With the Bethe-Salpeter equation (on r2SCAN's bands), we obtain for TiTe3O8 (space group Ia-3) (gap: G0W0) a BSE-calculated electron–hole binding energy of the lowest-lying spin-singlet exciton of 0.526 eV, an energy offset ΔE of the lowest optically bright exciton from the lowest singlet state of 0.000 meV, an energy difference ΔE between the first non-dark singlet state and the lowest singlet state of 0.000 meV, a total oscillator strength of the lowest bright exciton of 0.40 per nm³, a lowest bright exciton oscillator strength for optimally polarised light of 0.4 per nm³ and a singlet–triplet energy gap ΔE_ST of 56.3 meV.
With HSE06, we obtain for IrYH6 (space group P3221, #154) a calculated E_gap of 3.3 eV.